Simulation summary

SrSiO3 in Pm-3m, (210) surface, ending in half a plane of SrO over SiO2 / DFT-r2SCAN / height of occupied surface states above the valence-band maximum (VBM) 0.18 eV / mean in-plane tensile surface stress -1.8 N/m
(01-15)-oriented rhombohedral Na2MgC2O6 surface in R-3, outermost layer O, subsurface O and O / DFT-r2SCAN / height of occupied surface states above the valence-band maximum (VBM) 0.42 eV / mean in-plane tensile surface stress 0.5 N/m
(100)-oriented orthorhombic AlInSr2S5 surface in Cmc21, outermost layer AlInSr2S5, subsurface AlInSr2S5 / DFT-r2SCAN / height of occupied surface states above the valence-band maximum (VBM) 0.44 eV / mean in-plane tensile surface stress -0.2 N/m
dolomite-type SrSn(BO3)2 in R-3, (0001) surface, ending in half a plane of Sr over BO3 / DFT-r2SCAN / height of occupied surface states above the valence-band maximum (VBM) 0.39 eV / mean in-plane tensile surface stress -1.7 N/m
(100)-oriented monoclinic Cd2SiP4O14 surface in C2/c, outermost layer Cd, subsurface O / DFT-r2SCAN / height of occupied surface states above the valence-band maximum (VBM) 0.30 eV / mean in-plane tensile surface stress -2.1 N/m
(31-1)-oriented monoclinic Ba2CuB2O6 surface in C2/m, outermost layer O, subsurface B / DFT-r2SCAN / height of occupied surface states above the valence-band maximum (VBM) 0.69 eV / mean in-plane tensile surface stress -0.1 N/m
(2-10)-oriented triclinic C18H16CdN14O2 surface in P-1, outermost layer H, subsurface H3N / r2SCAN+rVV10 / height of occupied surface states above the valence-band maximum (VBM) 0.24 eV / mean in-plane tensile surface stress 0.5 N/m
(31-1)-oriented monoclinic Al4BaO7 surface in C2/c, outermost layer O (out of AlO), subsurface a half-occupied layer of O, Al (out of AlO) and O / DFT-r2SCAN / height of occupied surface states above the valence-band maximum (VBM) 0.62 eV / mean in-plane tensile surface stress 0.9 N/m
(110)-oriented orthorhombic SnMn2S4 surface in Cmmm, outermost layer a half-occupied layer of MnSn, subsurface 2 S / DFT-r2SCAN / height of occupied surface states above the valence-band maximum (VBM) 0.31 eV / E_CBM − E_SS (lowest unoccupied surface state) 0.14 eV / mean in-plane tensile surface stress -0.2 N/m
(100)-oriented orthorhombic NaBOB surface in Cmcm, outermost layer O, subsurface O and C / DFT-r2SCAN / height of occupied surface states above the valence-band maximum (VBM) 0.16 eV / mean in-plane tensile surface stress 0.0 N/m
(11-1)-oriented monoclinic Ga2BaSi2O8 surface in C2/c, outermost layer O, subsurface GaSi, 2 O and 4 O / DFT-r2SCAN / height of occupied surface states above the valence-band maximum (VBM) 0.53 eV / E_CBM − E_SS (lowest unoccupied surface state) 0.11 eV / mean in-plane tensile surface stress 0.1 N/m
(010)-oriented monoclinic BGSe surface in Pc, outermost layer a half-occupied layer of Se, subsurface BaGaSe / r2SCAN+rVV10 / height of occupied surface states above the valence-band maximum (VBM) 0.32 eV / E_CBM − E_SS (lowest unoccupied surface state) 0.24 eV / mean in-plane tensile surface stress 0.4 N/m
(0001)-oriented glaserite-type Mo2NaCs3O8 surface, outermost layer a half-occupied layer of Cs, subsurface O / DFT-r2SCAN / height of occupied surface states above the valence-band maximum (VBM) 0.12 eV / mean in-plane tensile surface stress 0.0 N/m
(100)-oriented monoclinic magnesium metavanadate surface in C2/c, outermost layer O, subsurface O, V and O / DFT-r2SCAN / height of occupied surface states above the valence-band maximum (VBM) 1.03 eV / mean in-plane tensile surface stress 0.1 N/m
(10-14)-oriented rhombohedral CoAgS2 surface in R-3m, outermost layer S, subsurface AgCo / DFT-r2SCAN / height of occupied surface states above the valence-band maximum (VBM) 0.53 eV / mean in-plane tensile surface stress 0.2 N/m
Ba2MgO3 in C2/c, (010) surface, ending in 2 Ba over 2 O / DFT-r2SCAN / height of occupied surface states above the valence-band maximum (VBM) 0.20 eV / mean in-plane tensile surface stress 1.4 N/m
SbO2 in Pnna, (011) surface, ending in 0.5 O (out of 2 O) over half a plane of Sb, 1.5 O (out of 2 O) and Sb / DFT-r2SCAN / height of occupied surface states above the valence-band maximum (VBM) 0.40 eV / mean in-plane tensile surface stress -0.6 N/m
α-Sr2V2O7 in P-1, (010) surface, ending in O over 2 O / DFT-r2SCAN / height of occupied surface states above the valence-band maximum (VBM) 0.40 eV / mean in-plane tensile surface stress 0.5 N/m
(11-20)-oriented hexagonal CuEr3SiS7 surface in P63, outermost layer Er (out of ErS), subsurface Er, S (out of ErS) and 2 S / DFT-r2SCAN (remark: 4f levels left out) / height of occupied surface states above the valence-band maximum (VBM) 0.13 eV / E_CBM − E_SS (lowest unoccupied surface state) 0.59 eV / mean in-plane tensile surface stress 0.1 N/m
(100)-oriented orthorhombic zinc silicon nitride surface, outermost layer N, subsurface ZnSi, N and N / DFT-r2SCAN / height of occupied surface states above the valence-band maximum (VBM) 0.79 eV / E_CBM − E_SS (lowest unoccupied surface state) 0.59 eV / mean in-plane tensile surface stress -1.3 N/m
(201)-oriented calcium ferrite-type magnesium aluminum oxide surface in Pnma, outermost layer Al, subsurface O / DFT-r2SCAN / height of occupied surface states above the valence-band maximum (VBM) 0.98 eV / E_CBM − E_SS (lowest unoccupied surface state) 1.06 eV / mean in-plane tensile surface stress 3.8 N/m
Cu2O in I41/amd, (101) surface, ending in Cu over Cu and O / DFT-r2SCAN / height of occupied surface states above the valence-band maximum (VBM) 0.16 eV / mean in-plane tensile surface stress -2.8 N/m
(100)-oriented monoclinic C12H8Ag2N4 surface in C2/c, outermost layer a half-occupied layer of Ag, subsurface N / r2SCAN+rVV10 / height of occupied surface states above the valence-band maximum (VBM) 0.49 eV / E_CBM − E_SS (lowest unoccupied surface state) 0.53 eV / mean in-plane tensile surface stress 0.1 N/m
(100)-oriented tetragonal VCrAsO6 surface in P42nm, outermost layer 3 O, subsurface CrVAs / r2SCAN+U / height of occupied surface states above the valence-band maximum (VBM) 0.49 eV / mean in-plane tensile surface stress 0.9 N/m
(011)-oriented triclinic Ba3Sb2O6 surface in P-1, outermost layer Sb, subsurface Ba / DFT-r2SCAN / height of occupied surface states above the valence-band maximum (VBM) 0.15 eV / E_CBM − E_SS (lowest unoccupied surface state) 0.12 eV / mean in-plane tensile surface stress 0.0 N/m
Rb2NaMnO4 in P21/m, (010) surface, ending in O over Rb2NaMnO2 / r2SCAN+U / height of occupied surface states above the valence-band maximum (VBM) 0.41 eV / mean in-plane tensile surface stress -0.1 N/m
(11-2)-oriented monoclinic WCaF5 surface in C2/c, outermost layer 2 F, subsurface F / r2SCAN+U / height of occupied surface states above the valence-band maximum (VBM) 0.65 eV / E_CBM − E_SS (lowest unoccupied surface state) 0.72 eV / mean in-plane tensile surface stress 1.1 N/m
(1-10)-oriented triclinic SnMnF4 surface in P-1, outermost layer a half-occupied layer of Sn2F2, subsurface F / r2SCAN+U / height of occupied surface states above the valence-band maximum (VBM) 0.22 eV / mean in-plane tensile surface stress 0.2 N/m
(001)-oriented monoclinic yttrium oxysulfate surface in C2/c, outermost layer Y, subsurface O / DFT-r2SCAN / height of occupied surface states above the valence-band maximum (VBM) 0.48 eV / E_CBM − E_SS (lowest unoccupied surface state) 0.84 eV / mean in-plane tensile surface stress 0.5 N/m
HfGe2O6 in C2/c, (110) surface, ending in GeO2 over O / DFT-r2SCAN / height of occupied surface states above the valence-band maximum (VBM) 0.29 eV / E_CBM − E_SS (lowest unoccupied surface state) 0.44 eV / mean in-plane tensile surface stress 1.6 N/m
Ca2BN2F in Pnma, (210) surface, ending in N over F / DFT-r2SCAN / height of occupied surface states above the valence-band maximum (VBM) 0.15 eV / E_CBM − E_SS (lowest unoccupied surface state) 0.35 eV / mean in-plane tensile surface stress 0.4 N/m
(001)-oriented monoclinic Ba2GeSe2S2 surface in P21/m, outermost layer Ba, subsurface S / r2SCAN+rVV10 / height of occupied surface states above the valence-band maximum (VBM) 0.27 eV / mean in-plane tensile surface stress 0.4 N/m